At the PBEsol level, potassium calcium phosphide (KCaP) in P4/nmm shows an incompressibility of 26 GPa. At the MACE-MPA-0 (machine-learned potential) level, Sc₄AlC₂Sb in P-6m2 shows an incompressibility of 77 GPa. According to PET-OMat-S (machine-learned potential), Y₂Pt₂In intermetallic in Immm has an incompressibility of 102 GPa. According to PBEsol, ordered Ag₂Te₀.₅Se₀.₅ in P2₁ has an incompressibility of 67 GPa. At the PET-OMAD-S+D3(BJ) (machine-learned potential) level, zinc gallium sulfide (Zn₂Ga₂S₅) in P-3m1 shows an incompressibility of 55 GPa. According to PET-MAD-S 1.6 (machine-learned potential), KAgAsCl₆ in C2 has an incompressibility of 12 GPa. According to HSE06+D3(BJ), Sn2TeSe5S in Cm has an incompressibility of 38 GPa. At the SevenNet-l3i5 (machine-learned potential) level, ordered Nb₀.₅Ta₀.₅Mo₂ in Cmmm shows an incompressibility of 227 GPa.